DFT results

r²SCAN run on an O dangling bond (backed by one Si) with added H near the interface of SiO2 on Si(110) (model 2), 3.6 Å into the amorphous SiO2 from interface 2 (remark: one site in one model; a lower structure may be missing; the same calculation in HSE06 missed its lab check) finished: energy gained on binding a free hydrogen atom when the Fermi level lies at the valence band maximum of silicon = 4.81 eV, E_bind (isolated H atom reference, E_F = E_V + E_g/2 of Si, > 0 if bound) = 4.43 eV, H detachment energy to a free atom (electron chemical potential at the Si conduction band bottom, positive if bound) = 4.05 eV